compound; space group; method; remark; result
ScZn2In; P4/mmm, No. 123; r2SCAN; -; "field gradient Vzz (Sc) -0.43 ×10²¹ V/m²; field gradient's asymmetry (Sc) 0.00; quadrupole coupling size (Sc) 2.27 MHz; highest NQR line (Sc) 0.486 MHz; field gradient Vzz (Zn) 2.66 ×10²¹ V/m²; field gradient's asymmetry (Zn) 0.05"
TlInZrCl6; P-31c, No. 163; r2SCAN+rVV10; -; formation energy -1.70 eV per atom
NbFeRh6; P4/mmm, No. 123; r2SCAN; -; "reflectance (450 nm) 69 %; reflectance (550 nm) 68 %; reflectance (633 nm) 68 %; reflectance (650 nm) 68 %"
La5SiBi2; Pnma, No. 62; r2SCAN+rVV10; -; states at the Fermi level 0.64 per eV per atom
Ra2CeS4; Pbam, No. 55; r2SCAN+rVV10; -; "mean Bader basin volume (Ra) 31.4 Å³; mean Bader basin volume (Ce) 19.2 Å³; mean Bader basin volume (S) 33.7 Å³"
K2NpHfS4; P2/m, No. 10; r2SCAN; -; largest spin moment within a sphere 3.62 μB
LaPtGeO; P4/nmm; r2SCAN; -; "permittivity at 633 nm (ε1) 7.7; permittivity at 633 nm (ε2) 4.8"
Fr2As2P; Fmmm, No. 69; r2SCAN+rVV10; -; "mean Bader charge (Fr) 0.75 e; mean Bader charge (As) -0.44 e; mean Bader charge (P) -0.62 e"
Cs2SeI2Br4; I4/mmm, No. 139; r2SCAN+rVV10 shifted to the HSE06 gap; -; "refractive index at 589 nm (across c) 2.65; refractive index at 589 nm (along c) 0.59"
La4P3Te; P63/mmc, No. 194; r2SCAN+rVV10; metallic, and in good metals electrons carry most of the heat; "bulk over shear modulus 1.76; longitudinal sound speed 4.83 km/s; transverse sound speed 2.75 km/s; mean sound speed 3.05 km/s; Debye temperature 295 K; minimum lattice thermal conductivity 0.61 W/(m K)"
lead fluosilicate; R-3m, No. 166; HSE06; -; "calculated least direct gap 7.93 eV; calculated band gap with spin-orbit coupling 6.90 eV; calculated least direct gap with spin-orbit coupling 7.13 eV"
AcMgOsO6; P312, No. 149; r2SCAN; -; largest spin moment within a sphere 0.43 μB
Na2CaPuBr8; P2/m, No. 10; r2SCAN+U; -; "electrons per atom (filled shells, Pu 6d) 2.2; electrons per atom (filled shells, Pu 5f) 4.9; band centre from the valence band top (filled shells, Pu 5f) -2.32 eV; electrons per atom (filled shells, Br 4p) 5.5; band centre from the valence band top (filled shells, Br 4p) -1.46 eV"
Na2MnCl4; Cmmm, No. 65; HSE06; -; calculated least direct gap 5.17 eV
Nb2Si2O8(SO4); Cc, No. 9; r2SCAN; -; "electrons per atom (filled shells, Nb 4d) 2.5; band centre from the valence band top (filled shells, Nb 4d) -4.11 eV; electrons per atom (filled shells, Si 3p) 0.8; band centre from the valence band top (filled shells, Si 3p) -4.07 eV; electrons per atom (filled shells, S 3p) 1.2; band centre from the valence band top (filled shells, S 3p) -6.99 eV"
BaMg4Zn2; Cmmm, No. 65; r2SCAN; -; "unscreened plasma energy of free electrons 5.58 eV; least unscreened plasma energy over polarisations 5.00 eV; lowest plasmon 10.35 eV; plasmonic quality −ε1/ε2 at 633 nm 1.2; sunlight absorbed by an opaque piece 25 %; daylight through a 10 nm film 31 %"